With LAK on r²SCAN geometries, we obtain for an O atom (bonded to 1 In and 2 Ga at 1.85 to 2.10 Å) (the higher in coupling of 2 such) in amorphous InGaZnO<sub>4</sub> (a-InGaZnO<sub>4</sub>) (defect-free, melt-quenched sample 2) (remark: such values missed their lab check; a learned potential made the glass) a ¹⁷O NMR quadrupolar coupling parameter C_Q of 4.85 MHz.